Computed values

| compound | space group | system | functional | Debye temperature (elastic) [K] |
|---|---|---|---|---|
| monoclinic Ag3Au2 | C2/m | - | DFT-PBEsol | 207.8 |
| ZrMgSi | P-6m2 | - | DFT-PBEsol | 398.2 |
| B5P2As2Sb | Imm2 | - | PET-OMAD-S (machine-learned potential) | 651.9 |
| Sc2SbTe | P4/mmm | - | DFT-HSE06 | 312.0 |
| trigonal AlGa3P2Sb2 | P3m1 | - | DFT-PBEsol | 314.5 |
| RbCaH2F | P4/mmm | - | N12 | 366.4 |
| tetragonal ZnWNb2 | P4/mmm | - | DFT-HSE06 | 364.4 |
| La3P2Se | Immm | - | DFT-PBEsol | 309.7 |
| tetragonal Zn2PdMo | P4/mmm | - | DFT-HSE06 | 343.4 |
| monoclinic AlGa2NAs2 | Cm | - | DFT-r2SCAN | 426.4 |
| MoAs2 | C2/m | at 5 GPa | DFT-PBEsol | 457.8 |
| tetragonal Al2CuSc | P4/mmm | - | DFT-HSE06 | 510.2 |
| orthorhombic Pd4VHf5 | Cmmm | - | MACE-MPA-0 (machine-learned potential) | 270.3 |
| monoclinic KO3Cl | - | - | DFT-PBEsol | 245.7 |
| tetragonal InSn2Au | P4/mmm | - | DFT-PBEsol | 100.9 |
| cubic ZnCuPdSc | F-43m | - | DFT-PBEsol | 267.9 |